Computed values

Q: What does PBEsol give for TiTaCr₂C₄ (titanium tantalum chromium carbide) (R-3m, no. 166) (on the lattice of ZrTaCr2C4)?
A: The calculated E_gap is 0.00 eV.

Q: What does r2SCAN give for Sc₅SiSe₄S (C2/m, no. 12) (-3% biaxial strain in the (001) plane)?
A: The average DOS within approximately ±0.4 eV of the Fermi level is 0.222 states/eV per atom, the strain energy per atom is 23.02 meV/atom and the average in-plane normal stress (+ tensile, − compressive) is -5.891 GPa.

Task: estimate the PBEsol+DMFT result for TiTaFeCo intermetallic (F-43m, no. 216) (-3% biaxial strain in the (001) plane).
Answer: max. long-lived d moment (PM state) 0.514 Bohr magnetons, maximum short-time (τ = 0) d-shell moment 1.720 Bohr magnetons and effective mass enhancement 1.608

Q: What does LDA give for MgHgTe2 (C2/c)?
A: The enthalpy of formation is -0.44 eV atom⁻¹.

Q: What does MS-B86bl give for Mn2Ir2Co2GaSi (P-4m2)?
A: The average DOS within approximately ±0.2 eV of the Fermi level is 0.355 states/eV per atom, the degree of spin polarisation around E_F is 92.71 % and the highest spin moment of any atom is 3.360 Bohr magnetons.

Task: estimate the PBEsol+SOC result for Ni5Co2SiGe3 (P3m1).
Answer: average DOS within approximately ±0.4 eV of the Fermi level 0.664 states/eV per atom

Task: estimate the r²SCAN+D3(BJ) result for C₁₀H₂F₄O₂S (P-1, no. 2) (at 1 GPa).
Answer: lowest q = 0 optical phonon frequency ν_opt (minus sign if imaginary) 55.53 cm^-1

Task: estimate the rMS-RPBEl result for EuMnAlIn₂ intermetallic (P4/mmm, no. 123).
Answer: magnetic moment per atom 1.79 μ_B/atom

Q: What does r2SCAN give for Sc₂CoNiO₆ (scandium cobalt nickel oxide) (P2₁/c, no. 14)?
A: The mass density is 5.288 g cm⁻³, the mean NN distance is 1.933 Å, the a is 4.870 Å, the unit-cell parameter b is 5.231 Å, the c-axis lattice parameter is 8.834 Å and the cell angle beta (conventional cell) is 122.1 degrees.

Task: estimate the HSE06 result for LaAuO₂ (lanthanum gold oxide) (Pnnm, no. 58) (+0.5% biaxial strain in the (010) plane).
Answer: atomic volume 17.2 Å³ per atom

Q: What does PBEsol give for FePt₉Cu₂ intermetallic (P4/mmm, no. 123)?
A: The average DOS within approximately ±0.4 eV of the Fermi level is 0.898 states/eV per atom, the degree of spin polarisation around E_F is -12.12 % and the highest spin moment of any atom is 3.131 Bohr magnetons.

Task: estimate the r²SCAN+rVV10+SOC result for Pd6SbTe2 (I4mm).
Answer: enthalpy of formation -0.36 eV atom⁻¹

Task: estimate the rev-vdW-DF2 result for Bi₄Sb₂S₉ (Cm, no. 8).
Answer: average electron effective mass 0.20 mₑ

Task: estimate the PET-OMAD-S+D3(BJ) (machine-learned potential) result for GaB₃NPAs₂ (Cm, no. 8).
Answer: polycrystalline shear modulus in the Voigt-Reuss-Hill approximation 108.1 GPa, aggregate Young's modulus Y (VRH) 264.2 GPa, Poisson's ratio ν_H in the Hill approximation 0.222, H_V (empirical estimate) 16.32 GPa, polycrystalline longitudinal sound velocity 7.754 km s⁻¹ and transverse acoustic velocity v_T in polycrystalline form 4.634 km s⁻¹

Q: What does HSE06 give for Bi12HfO20 (I23) (+1.2% biaxial strain in the (001) plane)?
A: The calculated E_gap is 3.40 eV.

Task: estimate the PBEsol result for EuNiSi₃ (europium nickel silicide) (I4mm, no. 107).
Answer: enthalpy of formation -0.70 eV atom⁻¹

Q: What does MS1 give for RuPdP (F-43m)?
A: The enthalpy of formation is -0.45 eV atom⁻¹.

Q: What does PBEsol give for CsKCuBrCl₆ (P4/nmm, no. 129)?
A: The harmonic mean of the directional hole effective masses is 0.410 mₑ and the energy relative to the I-4m2 ordering is -1.820 meV/atom.

Q: What does PBEsol give for ScCrFe₂C (scandium chromium iron carbide) (P4/mmm, no. 123)?
A: The Debye temperature (elastic) is 576.6 K.

Q: What does SevenNet-0 (machine-learned potential) give for ordered Ba₀.₅Sr₀.₅O₂ (C2/m, no. 12) (at 12 GPa)?
A: The atomic volume is 14.1 Å³ per atom.

Q: What does rVV10 give for C₃H₅N₃O₈ (Cmc2₁, no. 36) (-1.5% biaxial strain in the (001) plane, other dimensions held) (remark: doubtful)?
A: The harmonic mean of the directional hole effective masses is 7.294 mₑ.

Q: What does PBEsol give for Ca2AsH (P4/nmm)?
A: The C13 is 18.05 GPa, the C33 is 142.5 GPa, the C44 is 31.19 GPa, the Poisson's ratio ν_H in the Hill approximation is 0.202, the polycrystalline longitudinal sound velocity is 5.533 km s⁻¹ and the transverse acoustic velocity v_T in polycrystalline form is 3.381 km s⁻¹.

Q: What does Hartree-Fock give for K₃RhClF₅ (Cm, no. 8)?
A: The calculated smallest valence-to-conduction band gap at the same k-point is 13.46 eV.

Task: estimate the rVV10 result for C₆H₆N₂O₂Te (P-1, no. 2).
Answer: lowest q = 0 optical phonon frequency ν_opt (minus sign if imaginary) 35.34 cm^-1